{"compound": "Fe₂LaSi", "space_group": "R3m", "method": "r2SCAN+rVV10", "D(E) averaged from about 0.4 eV below to about 0.4 eV above EF [states/eV per atom]": 0.738, "degree of spin polarisation around EF [%]": -28.13, "maximum spin magnetic moment on a single atom [μB]": 2.492}
{"compound": "Sc2Pt4Zn3", "space_group": "C2/m", "method": "SCAN+rVV10", "D(E) averaged from about 0.4 eV below to about 0.4 eV above EF [states/eV per atom]": 0.317}
{"compound": "PtV2Te6", "system": "sheet", "method": "HSE06", "D(E) averaged from about 0.4 eV below to about 0.4 eV above EF [states/eV per atom]": 0.214, "degree of spin polarisation around EF [%]": -0.81, "maximum spin magnetic moment on a single atom [μB]": 1.974}
{"compound": "PRh₄Si", "space_group": "R3̄m", "system": "Cl atom occupying a P lattice site, 1/4 substitution", "method": "HISS", "D(E) averaged from about 0.4 eV below to about 0.4 eV above EF [states/eV per atom]": 0.322}
{"compound": "AuCaPd₃", "space_group": "Imma", "system": "neutral Pd vacancy (next to 2 Au, 1 Ca and 6 Pd), 30 atoms/cell", "method": "PBEsol", "D(E) averaged from about 0.4 eV below to about 0.4 eV above EF [states/eV per atom]": 0.564}
{"compound": "La₂P₂PdPt", "space_group": "P6̄m2", "system": "neutral interstitial H atom, 24 atoms/cell", "method": "r2SCAN", "D(E) averaged from about 0.4 eV below to about 0.4 eV above EF [states/eV per atom]": 0.259}
{"compound": "ordered Zr₀.₅Ti₀.₅Se₁.₅Te₀.₅", "space_group": "P3m1", "system": "Ga atom occupying a Ti lattice site, 1/4 substitution", "method": "TASK", "D(E) averaged from about 0.4 eV below to about 0.4 eV above EF [states/eV per atom]": 0.139}
{"compound": "ordered Ta₀.₅Nb₀.₅C", "space_group": "R3m", "system": "S atom occupying a C lattice site (site 5 of 8), doped with 12.5% sulfur", "method": "vdW-DF3-opt2", "D(E) averaged from about 0.4 eV below to about 0.4 eV above EF [states/eV per atom]": 0.354}
{"compound": "Y2Ir4CuP3", "space_group": "P-4m2", "system": "C substituting for P (4-fold site), 1 in 12", "method": "r2SCAN", "D(E) averaged from about 0.4 eV below to about 0.4 eV above EF [states/eV per atom]": 0.290}
{"compound": "Ag₆As₂Sr", "space_group": "P4/mmm", "system": "neutral Sr vacancy, 36 atoms/cell", "method": "MN15-L", "D(E) averaged from about 0.4 eV below to about 0.4 eV above EF [states/eV per atom]": 0.333}
{"compound": "CoIr₃La₂Si₄", "space_group": "P4̄m2", "system": "Zr atom occupying a La lattice site, 1/6 substitution", "method": "PBEsol", "remark": "doubtful: it relaxed to a cell whose proportions differ from the given one's by over 8%", "D(E) averaged from about 0.4 eV below to about 0.4 eV above EF [states/eV per atom]": 0.494}
{"compound": "F₃N₂OSr₆", "space_group": "C2/m", "method": "r2SCAN+D3(BJ)-ATM", "D(E) averaged from about 0.4 eV below to about 0.4 eV above EF [states/eV per atom]": 0.256}
{"compound": "As₂CaCo₂", "space_group": "I4/mmm", "system": "neutral As vacancy, 25 atoms/cell", "method": "LDA", "D(E) averaged from about 0.4 eV below to about 0.4 eV above EF [states/eV per atom]": 0.917, "degree of spin polarisation around EF [%]": -6.39, "total magnetic moment per cell [μB]": 4.697, "maximum spin magnetic moment on a single atom [μB]": 0.529}
{"compound": "B₁₂BaY", "space_group": "P4/mmm", "system": "neutral Y interstitial, 28 atoms/cell", "method": "PBEsol", "D(E) averaged from about 0.4 eV below to about 0.4 eV above EF [states/eV per atom]": 0.152}
{"compound": "GaSrZn", "space_group": "P6₃/mmc", "method": "HSE06", "D(E) averaged from about 0.4 eV below to about 0.4 eV above EF [states/eV per atom]": 0.490}
{"compound": "Hf2Zr2C3O", "space_group": "R-3m", "system": "N substituting for O, 1 in 4", "method": "r2SCAN", "D(E) averaged from about 0.4 eV below to about 0.4 eV above EF [states/eV per atom]": 0.259}
{"compound": "post-perovskite calcium iridate", "system": "Al atom occupying an Ir lattice site, 1/6 substitution", "method": "HSE12s", "D(E) averaged from about 0.4 eV below to about 0.4 eV above EF [states/eV per atom]": 0.184}
{"compound": "InPdPtY", "space_group": "F4̄3m", "system": "Zn atom occupying a Pt lattice site, 1/8 substitution", "method": "PBEsol", "D(E) averaged from about 0.4 eV below to about 0.4 eV above EF [states/eV per atom]": 0.474}
{"compound": "D022 TaAl3", "space_group": "I4/mmm", "system": "Pd substituting for Ta, 1 in 9", "method": "WC", "D(E) averaged from about 0.4 eV below to about 0.4 eV above EF [states/eV per atom]": 0.226}
{"compound": "FeTi₂V₃", "space_group": "R3̄m", "method": "HSE06", "D(E) averaged from about 0.4 eV below to about 0.4 eV above EF [states/eV per atom]": 0.570, "Hill shear modulus [GPa]": 81.20, "Young's modulus E in the Hill approximation [GPa]": 214.0, "elastic tensor component C11 [GPa]": 291.2, "elastic tensor component C12 [GPa]": 139.9, "elastic tensor component C13 [GPa]": 142.4}
{"compound": "PtSi₂", "space_group": "Pnnm", "system": "Al atom occupying a Si lattice site, 1/16 substitution", "method": "PBEsol", "D(E) averaged from about 0.4 eV below to about 0.4 eV above EF [states/eV per atom]": 0.336}
{"compound": "Ba₂O₆RuTa", "space_group": "Fm3̄m", "system": "In atom occupying a Ta lattice site, 1/4 substitution", "method": "r2SCAN", "D(E) averaged from about 0.4 eV below to about 0.4 eV above EF [states/eV per atom]": 0.240, "degree of spin polarisation around EF [%]": -92.87, "total magnetic moment per cell [μB]": 6, "maximum spin magnetic moment on a single atom [μB]": 1.046}
{"compound": "Sc5Ge3", "space_group": "P63/mcm", "system": "Na substituting for Ge, 1 in 12", "method": "HSE06", "D(E) averaged from about 0.4 eV below to about 0.4 eV above EF [states/eV per atom]": 0.503}
{"compound": "Cu₂La₂O₅", "space_group": "Pbam", "system": "Hf atom occupying a La lattice site, 1/8 substitution", "method": "HSE06", "D(E) averaged from about 0.4 eV below to about 0.4 eV above EF [states/eV per atom]": 0.199}